Calculations on cubic Sc6In2CN [Fm-3m, no. 225] with PET-OMAD-S (machine-learned potential) yield an average volume per atom of 17.7 A^3/atom.
With DFT (PBE), we obtain for CuPt-type InGaP2 an average volume per atom of 23.6 A^3/atom.